First-principles data

- gas-phase dissociative ionization e⁻ + CrO2H(OiPr) → Cr(O)H(OiPr)⁺ + O + 2 e⁻: ωB97M-V//ωB97X-D3(BJ) (remark: not checked against measurements; the double hybrid and the other functionals disagree) thermochemical threshold at 0 K 13.27 eV
- gas-phase dissociative ionization e⁻ + ZrCp(OH)3 → ZrCp(OH)2⁺ + OH + 2 e⁻: PBE0-D3(BJ)//ωB97X-D3(BJ) (remark: not checked against measurements) thermochemical threshold at 0 K 10.81 eV
- gas-phase dissociative electron attachment e⁻ + HfCpCl → HfCp⁻ + Cl: PBE0-D3(BJ)//ωB97X-D3(BJ) (remark: not checked against measurements; a ground state's spin is unsure) thermochemical threshold at 0 K 4.98 eV
- the gas-phase dissociative ionization e⁻ + AlCl(AsH3) → Al(AsH3) + Cl⁺ + 2 e⁻: ωB97M-V//ωB97X-D3(BJ) (remark: not checked against measurements) thermochemical threshold at 0 K 18.20 eV
- gas-phase electron-impact dissociative ionization InFBr2 + e⁻ → Br⁺ + InFBr + 2e⁻: B2GP-PLYP-D3(BJ)//ωB97X-D3(BJ) (remark: not checked against measurements) thermochemical threshold at 0 K 14.78 eV
- gas-phase dissociative ionization e⁻ + BHEt2 → BEt2 + H⁺ + 2 e⁻: B2GP-PLYP-D3(BJ)//ωB97X-D3(BJ) (remark: not checked against measurements) thermochemical threshold at 0 K 17.91 eV
- electron-impact ion-pair formation from gas-phase LuF3 giving LuF2⁺ and F⁻: B2GP-PLYP-D3(BJ)//ωB97X-D3(BJ) (remark: not checked against measurements) thermochemical threshold at 0 K 10.08 eV
- gas-phase dissociative ionization e⁻ + Nb(NtBu)(OH) → Nb(OH) + NtBu⁺ (rearranged) + 2 e⁻: PBE0-D3(BJ)//ωB97X-D3(BJ) (remark: not checked against measurements; a ground state's spin is unsure) thermochemical threshold at 0 K 11.07 eV
- the gas-phase dissociative ionization e⁻ + CFCl2 → CCl2⁺ + F + 2 e⁻: r2SCAN-D4//ωB97X-D3(BJ) (remark: not checked against measurements) thermochemical threshold at 0 K 13.30 eV
- gas-phase ion-pair formation e⁻ + GeHEt2 → GeHEt⁻ + C2H5⁺ + e⁻: CCSD(T)//ωB97X-D3(BJ) (remark: not checked against measurements) thermochemical threshold at 0 K 9.25 eV
- gas-phase dissociative ionization e⁻ + Ru(CO)2(PMe3) → Ru(CO)(PMe3) + CO⁺ + 2 e⁻: B2GP-PLYP-D3(BJ)//ωB97X-D3(BJ) (remark: not checked against measurements; a ground state's spin is unsure) thermochemical threshold at 0 K 16.00 eV
- reaction BH(OH)2(g) + e⁻ → B(OH)2⁻(g) + H(g): r2SCAN-D4//ωB97X-D3(BJ) (remark: not checked against measurements) thermochemical threshold at 0 K 4.01 eV